DFT results

Calculations on the reaction O-H* + ZrCp(NMe2)3 → O-Zr(C5H5)(NMe2)2* + HNMe2 (ZrCp(NMe2)3 = (cyclopentadienyl)tris(dimethylamido)zirconium) at a full inhibitor layer of butanethiol (bound by BuSH + OH* → C4H9S* + H2O; 3.3 per nm²) on amorphous HfO2 with 6.7 OH/nm² (lateral cell area: 1.19 nm²) with optB88-vdW//r²SCAN+rVV10 (remark: not checked against measurements; a surface atom is drawn up, over an unknown barrier; from a constrained structure, not a true saddle; one patch of a glass that a learned potential made) yield a transition-state energy (relative to the separated reactants) of 0.52 eV and an activation barrier (from the adsorbed state) of 1.62 eV.
With rev-vdW-DF2//r²SCAN+rVV10, we obtain for the reaction O-H* + LaCp3 → O-La(C5H5)2* + CpH (LaCp3 = tris(cyclopentadienyl)lanthanum) at a full inhibitor layer of (dimethylamino)trimethylsilane (bound by SiMe3(NMe2) + H* → SiC3H9* + C2H7N; 2.8 per nm²) on amorphous SiO2 with 4.1 OH per nm² (1.45 nm² cell) (remark: not checked against measurements; a spectator ligand has slipped on or left its metal; one patch of a glass that a learned potential made; the slab has a lower form) a transition-state energy (relative to the separated reactants) of 2.22 eV, a shift of the transition-state energy by the inhibitor (inhibited less uninhibited surface, each at its best site) of 2.95 eV and a reaction energy (from the separated reactants to the adsorbed products) of 1.82 eV.
With rev-vdW-DF2//r²SCAN+rVV10, we obtain for the reaction Co(CO)3(NO) → O* + C3CoNO3* at a full inhibitor layer of aniline (bound by aniline → C6H6N* + ½ H2; 4.5 per nm²), less one molecule per cell, on bare (100) face of TiN (lateral cell area: 1.78 nm²) (remark: not checked against measurements; the top may be a constrained point on the way into the layer) a transition-state energy (relative to the separated reactants) of -0.11 eV and a shift of the transition-state energy by the inhibitor (inhibited less uninhibited surface, each at its best site) of 1.13 eV.
With optB88-vdW//r²SCAN+rVV10, we obtain for the reaction Ru(EtCp)2 → C14H17Ru* + H* (by C-H scission; Ru(EtCp)2 = bis(ethylcyclopentadienyl)ruthenium) at a full inhibitor layer of butanethiol (bound by BuSH → C4H9S* + ½ H2; 7.0 per nm²) on bare Rh(111) (0.99 nm² cell) (remark: not checked against measurements; a surface atom is drawn up, over an unknown barrier; from a constrained structure, not a true saddle; its electronic state is in doubt; r2SCAN+rVV10's magnetism here may be an artefact) a transition-state energy (relative to the separated reactants) of 4.40 eV, an activation barrier (from the adsorbed state) of 5.23 eV and a shift of the transition-state energy by the inhibitor (inhibited less uninhibited surface, each at its best site) of 5.77 eV.
With optB88-vdW//r²SCAN+rVV10, we obtain for the reaction [C4H9S]* + HfCp(OMe)3 → OMe* + [C4H9S]Hf(C5H5)(OMe)2 (HfCp(OMe)3 = (cyclopentadienyl)trimethoxohafnium) at a full inhibitor layer of butanethiol (bound by BuSH → C4H9S* + ½ H2; 6.1 per nm²) on clean (111) facet of Cu (lateral cell area: 1.48 nm²) (remark: not checked against measurements; a surface atom is drawn up, over an unknown barrier; an inhibitor lifts off the surface, over an unknown barrier; from a constrained structure, not a true saddle) a transition-state energy (relative to the separated reactants) of 2.75 eV and an activation barrier (from the adsorbed state) of 3.37 eV.
Calculations on the reaction O-H* + MoCl5 → O-MoCl4* + HCl at a full inhibitor layer of (dimethylamino)trimethylsilane (bound by SiMe3(NMe2) + H* → SiC3H9* + C2H7N; 2.7 per nm²), less one molecule per cell, on amorphous MoO3 with 4.1 OH per nm² (a model of molybdenum's native oxide) (1.46 nm² cell) with optB88-vdW//r²SCAN+rVV10 (remark: not checked against measurements; from a constrained structure, not a true saddle; one patch of a glass that a learned potential made; the products lie above the transition state) yield a transition-state energy (relative to the separated reactants) of -0.70 eV and a shift of the transition-state energy by the inhibitor (inhibited less uninhibited surface, each at its best site) of -0.26 eV.
Calculations on the reaction Si(OH)(OtBu)3 → Si(OtBu)3* + OH* (Si(OH)(OtBu)3 = tris(tert-butoxy)(hydroxy)silane) at a full inhibitor layer of (dimethylamino)trimethylsilane (bound by SiMe3(NMe2) → SiC5H14N* + ½ H2; 2.0 per nm²), less one molecule per cell, on clean (110) facet of W (lateral cell area: 1.48 nm²) with optB88-vdW//r²SCAN+rVV10 (remark: not checked against measurements) yield a transition-state energy (relative to the separated reactants) of -0.04 eV, an activation barrier (from the adsorbed state) of 1.63 eV, a shift of the transition-state energy by the inhibitor (inhibited less uninhibited surface, each at its best site) of 1.54 eV and a reaction energy (from the separated reactants to the adsorbed products) of -1.07 eV.
With rev-vdW-DF2//r²SCAN+rVV10, we obtain for the reaction HfCp2Me2 → C12H15Hf* + H* (by C-H scission; HfCp2Me2 = bis(cyclopentadienyl)dimethylhafnium) at a full inhibitor layer of trimethoxy(propyl)silane (bound by Si(nPr)(OMe)3 → SiC6H15O3* + ½ H2; 1.9 per nm²), less one molecule per cell, on clean (0001) facet of Ru (lateral cell area: 1.57 nm²) (remark: not checked against measurements) a transition-state energy (relative to the separated reactants) of -0.85 eV, an activation barrier (from the adsorbed state) of 0.49 eV, a shift of the transition-state energy by the inhibitor (inhibited less uninhibited surface, each at its best site) of 0.18 eV and a reaction energy (from the separated reactants to the adsorbed products) of -1.65 eV.
With rev-vdW-DF2//r²SCAN+rVV10, we obtain for the reaction Ru(CO)3(tmm·H)* + H2 → RuH(CO)3* + tmm·H2 on disordered RuO2 layer on Ru(0001), with 3.8 OH per nm² (a model of ruthenium's native oxide), carrying the product of O-H* + Ru(tmm)(CO)3 → O-Ru(CO)3(tmm·H)* (lateral cell area: 1.57 nm²) (remark: not checked against measurements; a higher saddle may lie on the way; its electronic state is in doubt; one patch of a glass that a learned potential made) a transition-state energy (relative to the separated reactants) of 1.10 eV.
With rev-vdW-DF2//r²SCAN+rVV10, we obtain for the reaction MoCl5 → MoCl4* + Cl* at a full inhibitor layer of FC6H4NH2 (bound by FC6H4NH2 + OH* → C6H5NF* + H2O; 3.6 per nm²) on amorphous Al2O3 with 7.2 OH/nm² (lateral cell area: 1.11 nm²) (remark: not checked against measurements; an unconfirmed saddle; one patch of a glass that a learned potential made; the slab has a lower form) a transition-state energy (relative to the separated reactants) of 0.64 eV and a shift of the transition-state energy by the inhibitor (inhibited less uninhibited surface, each at its best site) of 2.05 eV.
With r²SCAN+rVV10, we obtain for the reaction Co(C5H5)* + H2 → CoH(C5H5)* + H* (with that H on an atom that held the fragment) on amorphous Si3N4 with 4.3 NH2 and 4.3 NH per nm², carrying the product of N-H* + CoCp2 → N-Co(C5H5)* + CpH (lateral cell area: 1.16 nm²) (remark: not checked against measurements; its edge-sharing tetrahedra may be unusually reactive; one patch of a glass that a learned potential made; the precursor's own reaction is doubtful; the reference surface relaxed to a lower form; the slab has a lower form) a transition-state energy (relative to the separated reactants) of 0.38 eV and a reaction energy (from the separated reactants to the adsorbed products, with the surface annealed) of -0.64 eV.
Calculations on the reaction Ru(EtCp)(NC4H4) → Ru(EtCp)* + NC4H4* (Ru(EtCp)(NC4H4) = (ethylcyclopentadienyl)(pyrrolyl)ruthenium) on clean (111) facet of Pt (lateral cell area: 1.07 nm²) with optB88-vdW//r²SCAN+rVV10 (remark: r2SCAN+rVV10 missed its lab check on barriers; its electronic state is in doubt) yield a transition-state energy (relative to the separated reactants) of -1.44 eV.
With HSE06-D3(BJ)//r²SCAN+rVV10, we obtain for the reaction HfCl4 → HfCl3* + Cl* at a full inhibitor layer of (dimethylamino)trimethylsilane (bound by SiMe3(NMe2) + H* → SiC3H9* + C2H7N; 2.8 per nm²) on wurtzite CoO(0001) with 5.7 bridging OH per nm² (a model of cobalt's native oxide) (1.40 nm² cell) (remark: not checked against measurements) a transition-state energy (relative to the separated reactants) of 0.94 eV, an activation barrier (from the adsorbed state) of 1.39 eV and a shift of the transition-state energy by the inhibitor (inhibited less uninhibited surface, each at its best site) of 3.91 eV.
With optB88-vdW//r²SCAN+rVV10, we obtain for the reaction Mo(CO)6 → Mo(CO)5* + CO* at a full inhibitor layer of butyltrihydroxysilane (bound by Si(nBu)(OH)3 → SiC4H11O3* + ½ H2; 5.2 per nm²) on clean (110) facet of Mo (lateral cell area: 1.54 nm²) (remark: not checked against measurements; an inhibitor lifts off the surface, over an unknown barrier; from a constrained structure, not a true saddle; includes a rearrangement of the surface; other bonds change too; the inhibitors move aside, over an unknown barrier; the reference layer relaxed to a lower form) a transition-state energy (relative to the separated reactants) of 6.61 eV, an activation barrier (from the adsorbed state) of 7.15 eV and a shift of the transition-state energy by the inhibitor (inhibited less uninhibited surface, each at its best site) of 10.93 eV.
With ωB97M-V//r²SCAN+rVV10, we obtain for the reaction O-[C3H9Si]* + HfCl4 → O-HfCl3* + [C3H9Si]Cl at a full inhibitor layer of (dimethylamino)trimethylsilane (bound by SiMe3(NMe2) + H* → SiC3H9* + C2H7N; 3.4 per nm²), less one molecule per cell, on OH/H-terminated Si(100)-(2×1) (one of each per dimer, all OH on the same side of the dimer row) (lateral cell area: 1.18 nm²) (remark: not checked against measurements) a transition-state energy (relative to the separated reactants) of 0.95 eV, an activation barrier (from the adsorbed state) of 2.16 eV, a reaction energy (from the separated reactants to the adsorbed products) of -1.12 eV and a reaction energy (from the separated reactants to the separated products) of -0.59 eV.